When Zr$_2$FeIr (P4/mmm, No. 123) (120° spin spiral) is calculated with DFT-PBEsol (remark: doubtful), the energy difference E − E(ferromagnetic start) is 21.40 meV per Fe atom.
When BaFeO$_2$H (P4/mmm, No. 123) (up-up-down spin configuration) is calculated with DFT-PBEsol (remark: doubtful), the energy difference E − E(ferromagnetic start) is -66.14 meV per Fe atom.
We ran WC on Zr2VFe3 (R-3m) (spins 120° order) (remark: doubtful: it includes the strain energy of another functional's geometry) and found that its energy difference E − E(ferromagnetic start) is 45.03 meV per Fe atom.
When Ba$_2$Fe$_2$O$_5$ (P4/mmm, No. 123) (AFM ↑↓↑↓) is calculated with DFT-HSE06 (remark: doubtful), the energy difference E − E(ferromagnetic start) is -223.8 meV per Fe atom.
When Na$_2$Fe$_2$OSe$_2$ (I4/mmm, No. 139) (90° spin spiral) is calculated with DFT (LDA) (remark: doubtful), the energy difference E − E(ferromagnetic start) is -2.931 meV per Fe atom.
When PdFe$_2$Te$_4$ (C2/m, No. 12) (AFM ↑↓↑↓) is calculated with DFT-r2SCAN (remark: doubtful), the energy difference E − E(ferromagnetic start) is -38.01 meV per Fe atom.
We ran DFT (LDA) on Na$_2$LiFeH$_6$ (P$\bar{3}$m1, No. 164) (120° spin spiral) (remark: doubtful: the smearing may have much effect on the result) and found that its energy difference E − E(ferromagnetic start) is 1.029 meV per Fe atom.
We ran DFT-HSE06 on Sc$_2$Fe$_3$Ir (R$\bar{3}$m, No. 166) (up-up-down spin configuration) (remark: doubtful) and found that its energy difference E − E(ferromagnetic start) is 324.8 meV per Fe atom.
We ran DFT (LDA) on TiFe2In (P4/mmm) (spins up-up-down-down) (remark: doubtful: it includes the strain energy of another functional's geometry) and found that its energy difference E − E(ferromagnetic start) is 6.652 meV per Fe atom.
When Fe4Pt (I4/m) (spins up-up-down) is calculated with DFT-r2SCAN (remark: doubtful), the energy difference E − E(ferromagnetic start) is 500.5 meV per Fe atom.
When FeIr$_6$Al (P4/mmm, No. 123) (up-up-down spin configuration) is calculated with DFT (LDA) (remark: doubtful), the energy difference E − E(ferromagnetic start) is -23.41 meV per Fe atom.
We ran DFT-r2SCAN on Fe$_3$Ge (Pm$\bar{3}$m, No. 221) (up-up-down spin configuration) (remark: doubtful) and found that its energy difference E − E(ferromagnetic start) is 276.7 meV per Fe atom.
We ran DFT-r2SCAN on TiFeN (P4/nmm, No. 129) (AFM ↑↓↑↓) (remark: doubtful) and found that its energy difference E − E(ferromagnetic start) is 646.4 meV per Fe atom.
We ran DFT-HSE06 on Fe$_2$IrZn (Cmmm, No. 65) (120° spin spiral) (remark: doubtful) and found that its energy difference E − E(ferromagnetic start) is 122.6 meV per Fe atom.
We ran DFT-r2SCAN on Fe$_2$RuNi$_2$Cu (C2, No. 5) (up-up-down spin configuration) (remark: doubtful) and found that its energy difference E − E(ferromagnetic start) is 98.27 meV per Fe atom.
When FeNiAs (P-62m) (spins up-up-down) is calculated with WC (remark: doubtful), the energy difference E − E(ferromagnetic start) is -11.21 meV per Fe atom.
When HfFe$_2$ (Fd$\bar{3}$m, No. 227) (up-up-down-down antiferromagnetic order) is calculated with DFT-r2SCAN (remark: doubtful), the energy difference E − E(ferromagnetic start) is 402.4 meV per Fe atom.
When Fe3In (P63/mmc) (spins up-up-down) is calculated with rMS-RPBEl (remark: doubtful), the energy difference E − E(ferromagnetic start) is 258.4 meV per Fe atom.
When ε-Fe (up-up-down spin configuration) is calculated with DFT-r2SCAN (remark: doubtful), the energy difference E − E(ferromagnetic start) is 185.9 meV per Fe atom.
We ran DFT (LDA) on Mg2FeO4 (Cmmm) (spins 120° spiral) (remark: doubtful: the smearing may have much effect on the result) and found that its energy difference E − E(ferromagnetic start) is 4.162 meV per Fe atom.
We ran PBEsol+SOC on MgFeSn (P4/nmm, No. 129) (up-up-down-down antiferromagnetic order) (remark: doubtful) and found that its energy difference E − E(ferromagnetic start) is 33.19 meV per Fe atom.
We ran DFT-PBEsol on CaFeTeO6 (P312) (spins 120° spiral) (remark: doubtful) and found that its energy difference E − E(ferromagnetic start) is 5.520 meV per Fe atom.
When FeBi2 (I4/mcm) (spins up-up-down-down) is calculated with rev-vdW-DF2 (remark: doubtful), the energy difference E − E(ferromagnetic start) is 106.4 meV per Fe atom.
When ZrFeOs$_2$B$_2$ (Cmmm, No. 65) (120° spin spiral) is calculated with DFT-r2SCAN (remark: doubtful), the energy difference E − E(ferromagnetic start) is 23.43 meV per Fe atom.